Computed values

amorphous InGaZnO4 (cooled at 270 K/ps), O atom (neighbours Ga at 1.84 Å (which has 4 O), Zn at 2.02 Å (4 O), In at 2.03 Å (4 O); 3.01 Å from the defect) at an O vacancy (charge 0; the missing O was bonded to 1 In and 2 Zn; nearest metals Zn at 1.7 Å, Zn at 1.7 Å, In at 2.5 Å, Ga at 3.6 Å and Zn at 3.6 Å)
functional: HSE06 on r2SCAN geometries
remark: such values missed their lab check; a learned potential made the glass
¹⁷O QCC (C_Q): 6.09 MHz
EFG tensor asymmetry: 0.16